First-principles data

Ba3O9Sb2Zn (P-3m1)
functional: r2SCAN
principal EFG component Vzz at the Zn site: -0.68 ×10²¹ V/m²
EFG asymmetry parameter η at the Zn site: 0.00
abs(CQ) for Zn: 2.00 MHz
frequency of the uppermost Zn NQR line: 0.601 MHz
principal EFG component Vzz at the Sb site: 5.15 ×10²¹ V/m²
EFG asymmetry parameter η at the Sb site: 0.00

FeNiRh6 (P4/mmm)
functional: r2SCAN
principal EFG component Vzz at the Fe site: -1.17 ×10²¹ V/m²
EFG asymmetry parameter η at the Fe site: 0.00
principal EFG component Vzz at the Ni site: 0.36 ×10²¹ V/m²
EFG asymmetry parameter η at the Ni site: 0.00
abs(CQ) for Ni: 1.43 MHz
frequency of the uppermost Ni NQR line: 0.713 MHz

Rb3S6Sn2U (C2/m)
functional: r2SCAN+rVV10
principal EFG component Vzz at the Sn site: -0.65 ×10²¹ V/m²
EFG asymmetry parameter η at the Sn site: 0.71

AlO6PaTi (P-31c)
functional: r2SCAN
principal EFG component Vzz at the Al site: 0.098 ×10²¹ V/m²
EFG asymmetry parameter η at the Al site: 0.00
abs(CQ) for Al: 0.346 MHz
frequency of the uppermost Al NQR line: 0.104 MHz
principal EFG component Vzz at the Pa site: -23.1 ×10²¹ V/m²
EFG asymmetry parameter η at the Pa site: 0.00

F4RbTl (Pbcm)
functional: r2SCAN
principal EFG component Vzz at the Rb site: 2.90 ×10²¹ V/m²
EFG asymmetry parameter η at the Rb site: 0.47
abs(CQ) for Rb: 9.36 MHz
frequency of the uppermost Rb NQR line: 4.85 MHz
principal EFG component Vzz at the Tl site: -27.5 ×10²¹ V/m²
EFG asymmetry parameter η at the Tl site: 0.14

BCaMgNi3 (P6/mmm)
functional: r2SCAN
principal EFG component Vzz at the Mg site: -2.29 ×10²¹ V/m²
EFG asymmetry parameter η at the Mg site: 0.00
abs(CQ) for Mg: 11.0 MHz
frequency of the uppermost Mg NQR line: 3.30 MHz
principal EFG component Vzz at the Ni site: 1.28 ×10²¹ V/m²
EFG asymmetry parameter η at the Ni site: 0.26

MnO4Sb (Pbcn)
functional: r2SCAN+U
principal EFG component Vzz at the Mn site: 3.85 ×10²¹ V/m²
EFG asymmetry parameter η at the Mn site: 0.56
abs(CQ) for Mn: 30.7 MHz
frequency of the uppermost Mn NQR line: 8.74 MHz
principal EFG component Vzz at the Sb site: -9.49 ×10²¹ V/m²
EFG asymmetry parameter η at the Sb site: 0.10

C26H27NO4 (P1)
functional: r2SCAN+rVV10
principal EFG component Vzz at the N site: -12.4 ×10²¹ V/m²
EFG asymmetry parameter η at the N site: 0.02
abs(CQ) for N: 6.15 MHz
frequency of the uppermost N NQR line: 4.65 MHz

K3O2S2V (P2_1/c)
functional: r2SCAN
principal EFG component Vzz at the V site: -3.98 ×10²¹ V/m²
EFG asymmetry parameter η at the V site: 0.85
abs(CQ) for V: 5.00 MHz
frequency of the uppermost V NQR line: 0.989 MHz

FrCuCoS2 (I-4m2)
functional: r2SCAN
principal EFG component Vzz at the Fr site: -17.0 ×10²¹ V/m²
EFG asymmetry parameter η at the Fr site: 0.01
principal EFG component Vzz at the Cu site: 0.94 ×10²¹ V/m²
EFG asymmetry parameter η at the Cu site: 0.01
abs(CQ) for Cu: 5.01 MHz
frequency of the uppermost Cu NQR line: 2.51 MHz

CeCs2Se4Th (P2/m)
functional: r2SCAN+rVV10
principal EFG component Vzz at the Th site: 8.10 ×10²¹ V/m²
EFG asymmetry parameter η at the Th site: 0.52
abs(CQ) for Th: 609 MHz
frequency of the uppermost Th NQR line: 174 MHz

AgCaO4V (Pnma)
functional: r2SCAN
principal EFG component Vzz at the Ag site: -10.5 ×10²¹ V/m²
EFG asymmetry parameter η at the Ag site: 0.41
principal EFG component Vzz at the Ca site: -1.38 ×10²¹ V/m²
EFG asymmetry parameter η at the Ca site: 0.75
abs(CQ) for Ca: 1.36 MHz
frequency of the uppermost Ca NQR line: 0.273 MHz

C13H13N5O (P-1)
functional: r2SCAN+rVV10
principal EFG component Vzz at the O site: 17.2 ×10²¹ V/m²
EFG asymmetry parameter η at the O site: 0.67
abs(CQ) for O: 10.7 MHz
frequency of the uppermost O NQR line: 2.98 MHz

Fr2O3Pb2 (I2_13)
functional: r2SCAN+rVV10
principal EFG component Vzz at the Fr site: 2.34 ×10²¹ V/m²
EFG asymmetry parameter η at the Fr site: 0.00
principal EFG component Vzz at the Pb site: -29.2 ×10²¹ V/m²
EFG asymmetry parameter η at the Pb site: 0.00
principal EFG component Vzz at the O site: 10.1 ×10²¹ V/m²
EFG asymmetry parameter η at the O site: 0.03

C12H12N6O2 (P2_1/c)
functional: r2SCAN+rVV10
principal EFG component Vzz at the O site: 18.0 ×10²¹ V/m²
EFG asymmetry parameter η at the O site: 0.67
abs(CQ) for O: 11.2 MHz
frequency of the uppermost O NQR line: 3.12 MHz

AgBaScSeTe2 (Cmcm)
functional: r2SCAN+rVV10
principal EFG component Vzz at the Ag site: -0.56 ×10²¹ V/m²
EFG asymmetry parameter η at the Ag site: 0.86
principal EFG component Vzz at the Ba site: -1.37 ×10²¹ V/m²
EFG asymmetry parameter η at the Ba site: 0.62
abs(CQ) for Ba: 7.81 MHz
frequency of the uppermost Ba NQR line: 4.15 MHz

Ca2InZn (P4/mmm)
functional: r2SCAN
principal EFG component Vzz at the Ca site: -1.03 ×10²¹ V/m²
EFG asymmetry parameter η at the Ca site: 0.63
abs(CQ) for Ca: 1.02 MHz
frequency of the uppermost Ca NQR line: 0.209 MHz
principal EFG component Vzz at the Zn site: -1.29 ×10²¹ V/m²
EFG asymmetry parameter η at the Zn site: 0.00

CaC4O4 (I41/amd)
functional: r2SCAN
principal EFG component Vzz at the Ca site: 3.51 ×10²¹ V/m²
EFG asymmetry parameter η at the Ca site: 0.00
abs(CQ) for Ca: 3.47 MHz
frequency of the uppermost Ca NQR line: 0.743 MHz
principal EFG component Vzz at the O site: -11.5 ×10²¹ V/m²
EFG asymmetry parameter η at the O site: 0.71

B4Ca2Ni2Rh3 (Fmmm)
functional: r2SCAN
principal EFG component Vzz at the Ca site: 3.35 ×10²¹ V/m²
EFG asymmetry parameter η at the Ca site: 0.65
abs(CQ) for Ca: 3.31 MHz
frequency of the uppermost Ca NQR line: 0.677 MHz
principal EFG component Vzz at the Ni site: 2.31 ×10²¹ V/m²
EFG asymmetry parameter η at the Ni site: 0.07

Br3La2O (C2/m)
functional: r2SCAN+rVV10
principal EFG component Vzz at the O site: -0.99 ×10²¹ V/m²
EFG asymmetry parameter η at the O site: 0.64
abs(CQ) for O: 0.612 MHz
frequency of the uppermost O NQR line: 0.172 MHz

F6HRu (P-1)
functional: r2SCAN+rVV10
principal EFG component Vzz at the Ru site: 18.8 ×10²¹ V/m²
EFG asymmetry parameter η at the Ru site: 0.02
abs(CQ) for Ru: 209 MHz
frequency of the uppermost Ru NQR line: 62.8 MHz
principal EFG component Vzz at the H site: 0.97 ×10²¹ V/m²
EFG asymmetry parameter η at the H site: 0.27

Ge4Pt2Rh (C2/m)
functional: r2SCAN
principal EFG component Vzz at the Rh site: 6.63 ×10²¹ V/m²
EFG asymmetry parameter η at the Rh site: 0.70

La6Mg2ON (Fm-3m)
functional: r2SCAN+rVV10
principal EFG component Vzz at the La site: -20.2 ×10²¹ V/m²
EFG asymmetry parameter η at the La site: 0.00
abs(CQ) for La: 101 MHz
frequency of the uppermost La NQR line: 21.6 MHz
principal EFG component Vzz at the Mg site: 0.00 ×10²¹ V/m²
principal EFG component Vzz at the O site: 0.00 ×10²¹ V/m²

AgAu2In (I4/mmm)
functional: r2SCAN
principal EFG component Vzz at the Ag site: -1.18 ×10²¹ V/m²
EFG asymmetry parameter η at the Ag site: 0.00
principal EFG component Vzz at the In site: 0.47 ×10²¹ V/m²
EFG asymmetry parameter η at the In site: 0.00
abs(CQ) for In: 8.71 MHz
frequency of the uppermost In NQR line: 1.45 MHz